Computed values

According to r2SCAN, AuAgSn₄ in C2/m has an average volume per atom of 24.4 Å³ per atom.